palladium(100) contact to 1L-InSe
functional: r²SCAN+rVV10 with HSE06 band edges
remark: this method failed a lab check: a barrier's change between two contacts, against spectra
n-type Schottky barrier height: 0.627 eV
p-type Schottky barrier height: 1.785 eV

rhenium(101̄0) contact to 1L-WSe₂
functional: r²SCAN+rVV10 with HSE06 band edges
remark: this method failed a lab check: a barrier's change between two contacts, against spectra
n-type Schottky barrier height: 0.753 eV
p-type Schottky barrier height: 0.996 eV